Calculated properties

revPBE predicts that Hg2SeTe (space group No. 166) (at 0.5 GPa) has a near-Fermi-level density of states (DOS, window half-width ≈ 0.2 eV) of 0.594 states/eV per atom and a mean Fermi speed of 6.075 10⁵ m/s.